Simulation summary

| Crystal | Case | Method | Remark | Weakest principal silicon-29 hyperfine coupling [MHz] | Middle principal silicon-29 HFC value by magnitude [MHz] | ²⁹Si principal hyperfine coupling constant of largest magnitude [MHz] |
|---|---|---|---|---|---|---|
| diamond cubic Si | substitutional niobium, charge 0, spin 1/2, about D2d symmetry, nucleus: Si with 4 Si at 2.35 to 2.36 Å, 4.5 Å from the atom with the most spin, mean of 4 alike | DFT-HSE06 | the isotropic part lacks core polarization | 0.64 | 0.73 | 1.14 |
| beta-N4Si3 | pair made of oxygen at an interstitial site and substitutional carbon on the nitrogen site, charge 0, spin 1/2, on the N site with 3 Si at a mean 1.74 Å, about Cs symmetry, nucleus: Si with 3 N at 1.72 to 1.73 Å and 1 C at 1.89 Å, 2.54 Å from the atom with the most spin, mean of 2 alike | DFT-HSE06 | the isotropic part lacks core polarization | -102 | -103 | -134 |
| low quartz (O2Si) | iron at an interstitial site, charge +1, spin 3/2, about C2 symmetry, nucleus: Si with 4 O at 1.59 to 1.64 Å, 2.73 Å from the atom with the most spin | DFT-HSE06 | the isotropic part lacks core polarization | 0.34 | 2.55 | 2.60 |
| 4H-CSi | substitutional fluorine on the carbon site, 4H polytype, charge +2, spin 1/2, on the quasi-cubic site of C, about Cs symmetry, nucleus: Si with 4 C at 1.87 to 1.91 Å, 2.88 Å from the atom with the most spin, mean of 2 alike | DFT-HSE06 | this charge is never the stable one; rough, as it's sensitive to the k-mesh; the isotropic part lacks core polarization | -27.6 | -28.5 | -31.9 |